ordered NiBr0.5Cl1.5 (space group P-1), P-1 order with 43% unlike pairs
functional: MS1
remark: doubtful: it includes the strain energy of another functional's geometry
configurational energy relative to the ordered P1 structure containing 50% unlike pairs: -0.511 meV atom⁻¹

Al3AgCu3 (space group P1), P1 order with 42% unlike pairs
functional: vdW-DF2
remark: doubtful: it includes the strain energy of another functional's geometry
configurational energy relative to the ordered P1 structure containing 50% unlike pairs: 1.213 meV atom⁻¹